clean Cu(100), ordered monolayer of the alkyne C20H38 (R-C≡CH → RCC* + ½ H2, R = octadecyl), surface density 3.94 molecules per nm², 1 in each cell by r2SCAN+rVV10 on rev-vdW-DF2 geometries (remark: this kind of calculation missed its lab check; such changes were mostly too negative) → change in work function on coating -1.59 eV
α-cristobalite SiO2(101) with 4.9 single silanols per nm², ordered monolayer of the aminosilane C16H34F3NSi (O-H* + R-SiMe2(NMe2) → O-SiMe2R* + HNMe2, R = 12,12,12-trifluorododecyl), 2.45 molecules per nm², 2 per cell by rev-vdW-DF2 (remark: this kind of calculation missed its lab check; such changes were mostly too negative) → change in work function on coating (the step in the vacuum level, with no band bending) -0.47 eV